Computed values

B1 magnesium oxide, Hg-for-Mg substitution, N↑ − N↓ equivalent to 1 μB at q = +1 and 0 μB at q = 0
functional: HSE06 + one-dimensional multiphonon theory
remark: other routes probably dominate; such values missed their lab check badly, and real capture can be far faster
hole-capture cross section of the 0 charge state at room temperature, direct multiphonon process: 3e-18 cm²
hole-capture cross section of the 0 charge state at 150 K, direct multiphonon process: 4.5e-18 cm²
hole-capture cross section of the 0 charge state at 450 K, direct multiphonon process: 2.3e-18 cm²
direct multiphonon rate coefficient for hole capture at room temperature into the defect with initial charge q = 0: 2.4e-11 cm³/s
apparent activation energy E_σ for hole capture at charge 0, from the cross-section near 300 K: -0.02 eV

wurtzite ZnO (space group P63mc), P on O's site, net spin 1 μB at charge +4 and 0 μB at charge +3
functional: HISS + one-dimensional multiphonon theory with HSE06 coupling
remark: it has rearranged away from the named sites; one charge is never the lowest (negative U); the same atoms are lower as another defect; an unsure charge correction; one vibration describes it poorly; the repulsion is overstated; such values missed their lab check badly, and real capture can be far faster
hole-capture cross section of the +3 charge state at room temperature, direct multiphonon process: 6.6e-23 cm²

monoclinic InGaZnO4 (IGZO) (space group P2/m), pair made of a Mg-for-Zn substitution and the In vacancy, cation-ordered structure, In site coordinated by 6 O, average distance 2.19 Å, total magnetic moment 2 μB for q = -1 and 1 μB for q = -2
functional: HISS + one-dimensional multiphonon theory with HSE06 coupling
remark: the same atoms are lower as another defect; from an extrapolated curve; near or past the s-wave limit, so it only shows fast capture; such values missed their lab check badly, and real capture can be far faster
hole-capture cross section of the -2 charge state at room temperature, direct multiphonon process: 3.3e-14 cm²

ordered Hf0.5Zr0.5O2 (space group Pc), pair made of a Ta-for-Hf substitution and H in an interstitial position, N↑ − N↓ equivalent to 0 μB at q = -2 and 1 μB at q = -3
functional: r2SCAN + one-dimensional multiphonon theory with HSE06 coupling
remark: such values missed their lab check badly, and real capture can be far faster
direct MPE electron capture cross section at room temperature (initial charge -2): 2e-20 cm²

low quartz (silica), pair made of a Mg-for-Si substitution and Li in an interstitial position, N↑ − N↓ equivalent to 2 μB at q = +1 and 1 μB at q = 0
functional: HISS + one-dimensional multiphonon theory with HSE06 coupling
remark: the spin is unsure; from an extrapolated curve; such values missed their lab check badly, and real capture can be far faster
hole-capture cross section of the 0 charge state at room temperature, direct multiphonon process: 5.4e-15 cm²

wurtzite GaN (space group P63mc), P on N's site next to interstitial F, net spin 0 μB at charge +1 and 1 μB at charge 0
functional: HSE06 + one-dimensional multiphonon theory
remark: one charge is never the lowest (negative U); one vibration describes it poorly; other routes probably dominate; such values missed their lab check badly, and real capture can be far faster
direct MPE electron capture cross section at room temperature (initial charge +1): 7.9e-17 cm²
direct MPE electron capture cross section at 150 K (initial charge +1): 1.4e-17 cm²
direct MPE electron capture cross section at 450 K (initial charge +1): 1.4e-16 cm²
direct multiphonon rate coefficient for electron capture at room temperature into the defect with initial charge q = +1: 2.1e-09 cm³/s
apparent activation energy for thermally activated electron capture, from σ_n(T) near 300 K, capture at charge +1: 0.05 eV

rutile SnO2 (space group P42/mnm), Mg on Sn's site, net spin 2 μB at charge 0 and 1 μB at charge -1
functional: HSE06 + one-dimensional multiphonon theory
remark: the carrier changes its orbital on the way; from an extrapolated curve; near or past the s-wave limit, so it only shows fast capture; such values missed their lab check badly, and real capture can be far faster
hole-capture cross section of the -1 charge state at room temperature, direct multiphonon process: 4.7e-13 cm²
hole-capture cross section of the -1 charge state at 150 K, direct multiphonon process: 1.1e-12 cm²
hole-capture cross section of the -1 charge state at 450 K, direct multiphonon process: 2.7e-13 cm²
direct multiphonon rate coefficient for hole capture at room temperature into the defect with initial charge q = -1: 4.6e-06 cm³/s
apparent activation energy E_σ for hole capture at charge -1, from the cross-section near 300 K: -0.03 eV

diamond cubic silicon (space group Fd-3m), pair made of F in an interstitial position and O in an interstitial position, M_tot = 1 μ_B at q = 0, M_tot = 0 μ_B at q = -1, metastable state at q = 0
functional: HISS + one-dimensional multiphonon theory with HSE06 coupling
remark: one charge is never the lowest (negative U); such values missed their lab check badly, and real capture can be far faster
direct MPE electron capture cross section at room temperature (initial charge 0): 9.3e-16 cm²

sapphire (aluminum oxide), As-for-O substitution, N↑ − N↓ equivalent to 0 μB at q = +1 and 1 μB at q = 0
functional: HSE06 + one-dimensional multiphonon theory
remark: a lower electronic state was found; one vibration describes it poorly; other routes probably dominate; depends on where the coupling is taken; such values missed their lab check badly, and real capture can be far faster
direct MPE electron capture cross section at room temperature (initial charge +1): 4.1e-19 cm²
direct MPE electron capture cross section at 150 K (initial charge +1): 1.9e-19 cm²
direct MPE electron capture cross section at 450 K (initial charge +1): 1.2e-18 cm²
direct multiphonon rate coefficient for electron capture at room temperature into the defect with initial charge q = +1: 7.7e-12 cm³/s
apparent activation energy for thermally activated electron capture, from σ_n(T) near 300 K, capture at charge +1: 0.05 eV

zinc-blende GaAs (space group F-43m), Ga on As's site next to a vacancy of As, net spin 0 μB at charge +1 and 1 μB at charge 0, in a metastable form at charge 0
functional: DD-r2SCAN + one-dimensional multiphonon theory with HSE06 coupling
remark: depends on where the coupling is taken; such values missed their lab check badly, and real capture can be far faster
hole-capture cross section of the 0 charge state at room temperature, direct multiphonon process: 1.1e-14 cm²

β-silicon nitride, C-for-Si substitution, N↑ − N↓ equivalent to 1 μB at q = +1 and 0 μB at q = 0
functional: DD-r2SCAN + one-dimensional multiphonon theory with HSE06 coupling
remark: one vibration describes it poorly; from an extrapolated curve; such values missed their lab check badly, and real capture can be far faster
hole-capture cross section of the 0 charge state at room temperature, direct multiphonon process: 7.4e-15 cm²

orthorhombic Si2N2O (disilicon dinitride oxide) (space group Cmc2_1), P-for-Si substitution, N↑ − N↓ equivalent to 1 μB at q = 0 and 0 μB at q = -1
functional: HSE06 + one-dimensional multiphonon theory
remark: one charge is never the lowest (negative U); it has rearranged away from the named sites; one vibration describes it poorly; such values missed their lab check badly, and real capture can be far faster
direct MPE electron capture cross section at room temperature (initial charge 0): 7.2e-15 cm²
direct MPE electron capture cross section at 150 K (initial charge 0): 1.1e-14 cm²
direct MPE electron capture cross section at 450 K (initial charge 0): 5.8e-15 cm²
direct multiphonon rate coefficient for electron capture at room temperature into the defect with initial charge q = 0: 1.3e-07 cm³/s
apparent activation energy for thermally activated electron capture, from σ_n(T) near 300 K, capture at charge 0: -0.01 eV